| Crystal | Space group | System | Theory | Remark | Result |
|---|---|---|---|---|---|
| ordered Mg0.5Zn0.5Se | #115 | cobalt atom occupying a magnesium lattice site, ordered alloy, elemental reference states for all atomic chemical potentials | r2SCAN+rVV10 with HSE06 band edges | not checked against measurements | E_form (E_F at midgap) 2.38 eV; ground-state defect charge for E_F − E_V = E_g/2 0.00 e |
| ordered GeSe0.25S0.75 | #2 | rhodium atom occupying a germanium lattice site, ordered alloy phase, 2i site with 2 S and 1 Se in the first coordination shell, ⟨d⟩ = 2.48 Å, atoms exchanged with pure-element reservoirs | r2SCAN+rVV10 with HSE06 band edges | a lower state may be missing; not checked against measurements | E_form (E_F at midgap) 0.36 eV; ground-state defect charge for E_F − E_V = E_g/2 -1 e |
| rhombohedral lanthanum aluminate | #167 | titanium atom occupying an aluminum lattice site, using elemental reference phases for the atomic chemical potentials | hybrid DFT (HSE06) | a hybrid suits this metal reservoir poorly; not checked against measurements | E_form (E_F at midgap) -0.75 eV; ground-state defect charge for E_F − E_V = E_g/2 1 e; defect formation energy of the +1 charge state for E_F at the valence band edge -3.49 eV; defect formation energy of the 0 charge state for E_F at the valence band edge 0.56 eV; defect formation energy of the -1 charge state for E_F at the valence band edge 5.98 eV |
| ordered Mg0.25Zn0.75Se | #215 | arsenic atom occupying a zinc lattice site, ordered alloy, at the chemical-potential limit that minimizes the defect formation energy, μ_As = -0.01 eV and μ_Zn = -1.48 eV referenced to the elements | r2SCAN with HSE06 band edges | not checked against measurements | E_form (E_F at midgap) 1.40 eV |